Simulation summary

compound & symmetry & system & theory & remark & result & expt. \\
\hline
K4Ga2O3(O2)2 & C2 & - & HSE06 hybrid DFT & - & computed bandgap energy 4.07 eV & - \\
Sc4Se3SCl4 & Cmm2 & Se vacancy & the study of a defect in HSE06 (with r2SCAN+rVV10's lattice and size correction) & - & donor level below the CBM (HSE06) 0.29 eV; HSE06 energy separation between the deepest defect level and the nearest band edge 0.65 eV & - \\
ZrTe3 & P21/m & - & r2SCAN+rVV10 & - & computed bandgap energy 0.00 eV & band gap = 0 eV (monoclinic, a metal, no gap) \\
Ir2Rh2Si3As & #14 & (100) surface & r2SCAN meta-GGA & on (100), O next to As, H to Rh & r2SCAN activation energy for dissociation of adsorbed H2O 1.49 eV; dissociative adsorption barrier of gas-phase H2O (r2SCAN) 1.19 eV; r2SCAN energy of H2O fragments coadsorbed on neighboring sites 0.12 eV; transition-state (TS) energy for H2O splitting at the r2SCAN level 1.19 eV & - \\
cesium titanium oxide (CsTi3O6) & #12 & double counting: following, kelvin: 600 & r2SCAN+DMFT at 600 K, paramagnetic & - & largest long-lived local moment of the paramagnet along a single axis from dynamical mean-field theory 0.92 μB; largest instantaneous local magnetic moment along one axis from DMFT 1.38 μB & - \\
barium magnesium hydride (Ba2MgH6) & #164 & - & r2SCAN meta-GGA & - & r2SCAN high-frequency relative permittivity 4.45 & - \\
Al2PI2Br & #122 & - & PBE0 & - & computed bandgap energy 4.07 eV & - \\
Zr3Si3TeSe2 & #35 & - & r2SCAN meta-GGA & - & average volume per atom 20.7 Å3/atom & - \\
B3C3N2 & #187 & neutral N vacancy (V_N) & r2SCAN with the RPA's correction & - & nitrogen vacancy energy E_vac with the random-phase approximation (RPA) correction 6.86 eV & - \\
Bi2Ti2O7 (bismuth pyrotitanate) & #92 & - & HSE06 hybrid DFT & - & computed bandgap energy 3.78 eV & Bi2Ti2O7 (pyrochlore, Fd-3m): band gap = 2.8 eV (approximate) \\
GdSr7Ba15KAs16 & #1 & - & r2SCANh & - & average volume per atom 40.9 Å3/atom & - \\
lithium hafnium tungsten oxide (Li2HfWO6) & #146 & - & r2SCAN+U & - & average volume per atom 10.6 Å3/atom & - \\
TiNdSbO6 & #2 & - & HSEsol & 4f levels left out & computed Eg (direct) 4.53 eV & - \\
Hf3N4 & P-1 & - & DFT (PBEsol) & - & volumetric mass density 10.83 g/cm3; energy relative to competing phases 81 meV per atom & Hf3N4 (cubic (c-Hf3N4), I-43d): density = 13.06 g/cm³ \\
Zn2PH2F3 & #59 & - & r2SCAN+rVV10 & - & hole self-trapping energy 0.78 eV; energy of the self-trapped hole level above the valence band maximum 2.04 eV & - \\
InSi24As8 & #164 & - & r2SCAN meta-GGA & - & bulk modulus B0 33 GPa & - \\
intermetallic LiRhAl2 & #225 & - & r2SCAN meta-GGA & - & volumetric mass density 5.06 g/cm3; energy relative to competing phases -30 meV per atom; energy of cohesion 4.29 eV per atom; total DOS at the Fermi energy 0.35 per eV per atom & - \\
copper manganese sulfide (Cu3MnS4) & #215 & - & r2SCAN meta-GGA & - & average volume per atom 19.7 Å3/atom & - \\
gallium aluminum sulfide (Ga2AlS4) & #194 & - & r2SCAN+rVV10 & - & bulk modulus B0 40 GPa & - \\
ordered CdTe0.75S0.25 & #25 & - & r2SCANh & - & enthalpy of formation -0.65 eV per atom & - \\
Sr2Ni2BN3 & P4/mmm & - & r2SCAN meta-GGA & - & average volume per atom 15.8 Å3/atom & - \\
vanadium molybdenum aluminum silicide (VMoAl3Si) & #5 & - & r2SCAN meta-GGA & - & volumetric mass density 4.85 g/cm3; energy relative to competing phases 139 meV per atom; energy of cohesion 4.57 eV per atom; total DOS at the Fermi energy 0.26 per eV per atom & - \\
FeTaO4 (iron orthotantalate) & #13 & - & HSE06 hybrid DFT & - & computed Eg (direct) 4.09 eV; volumetric mass density 6.75 g/cm3; energy relative to competing phases 14 meV per atom & - \\
Cs6PdI4 & R-3c & - & r2SCAN+rVV10 & - & average volume per atom 51.8 Å3/atom & - \\
lanthanum palladium oxide (La3Pd3O11) & #201 & - & r2SCAN meta-GGA & - & largest atomic magnetic moment 0.11 μB; magnetization 0.06 T; Fermi-level spin polarization magnitude 95 % & - \\
CaLu2ZrTe6 & C2/m & - & G0W0 with spin-orbit coupling & - & computed bandgap energy 1.17 eV & - \\
Zn4Cd12OTe15 & #160 & - & HSEsol & - & volumetric mass density 5.96 g/cm3; energy relative to competing phases 64 meV per atom & - \\
hafnium tantalum nitride (HfTa3N6) & #11 & (20-1) surface & r2SCAN meta-GGA & - & workfunction 4.00 eV & - \\
TlNbO3 (thallium metaniobate) & #99 & (001) surface & r2SCAN meta-GGA & - & surface energy 0.27 J/m^2 & - \\
ordered Na0.5Li0.5AlTe2 & #82 & - & r2SCAN meta-GGA & - & volumetric mass density 3.81 g/cm3; energy relative to competing phases 15 meV per atom; energy of cohesion 3.20 eV per atom & - \\
α-gallium mononitride & - & - & HSE06 hybrid DFT & - & enthalpy of formation -0.56 eV per atom & formation enthalpy = -37.7 kcal/mol (standard heat of formation extracted from N2 equilibrium pressure curve, equilibrium N2 pressure) \\
lithium niobium nickel antimonide (Li2NbNi5Sb2) & #139 & - & r2SCAN meta-GGA & - & enthalpy of formation -0.33 eV per atom & - \\